Calculated properties

- Cl6 Cs1 Na1 Pb2 [R3]: r2SCAN+rVV10 shifted to the HSE06 gap refractive index at 589 nm (across c) 1.95, refractive index at 589 nm (along c) 1.96